amorphous InGaZnO_x (In/Ga/Zn molar ratio 1/4/1), O atom (bonded to 1 In and 2 Ga; 3.31 Å from the defect) at an O vacancy (charge +2; the missing O was bonded to 1 Ga and 2 Zn; nearest metals Ga at 2.2 Å, Zn at 2.4 Å, Zn at 2.6 Å, Ga at 3.2 Å and Ga at 3.5 Å) by LAK on r2SCAN geometries (remark: such values missed their lab check; a learned potential made the glass; includes a lasting rearrangement of the glass) => ¹⁷O QCC (C_Q) 5.68 MHz
α-cristobalite SiO2(101) with 4.9 single silanols per nm², band of the O-H stretch of hydrogen-bonded OH bonded to Si (one mode per cell) at the reacting site before the step O-HfCl3* + MeNH2 → O-HfCl2(NHMe)* + HCl (earlier: HfCl4 binds at O-H and loses Cl as HCl), 1.6 nm² cell by rev-vdW-DF2 => average length of the bonds undergoing the stretching vibration 0.981 Å
AlTi [No. 123], self-supporting film (orientation (111), thickness 1.16 nm), 5-atomic-layer film at 300 K, current flow parallel to [11-2], indexed in the four-atom cell setting by RPBE on rescaled r2SCAN geometries (remark: not checked against measurements) => width-normalised Sharvin conductance GSh/W 6.81 G₀/nm, G_ballistic/A 0.452 ×10¹⁵ S/m², ballistic G/A as a fraction of the bulk value 0.566, conductivity normalised by its bulk value at the same constant τ 0.411, G↑/(G↑ + G↓) in the ballistic limit (↑ = majority spin) 57 %
amorphous In-Zn oxide (In:Zn = 5:1), O atom (neighbours Zn at 1.95 Å (which has 3 O), In at 2.08 Å (5 O), In at 2.11 Å (6 O), In at 2.34 Å (6 O); 2.98 Å from the defect) at interstitial H (charge -1; as H on metal; nearest metals Zn at 1.7 Å, In at 2.2 Å, In at 2.4 Å, Zn at 3.1 Å and In at 3.1 Å) by r2SCAN (remark: such values missed their lab check; a learned potential made the glass; usually not the lowest form at this charge; includes a lasting rearrangement of the glass) => ¹⁷O QCC (C_Q) 1.67 MHz, asymmetry parameter η of the electric field gradient tensor 0.75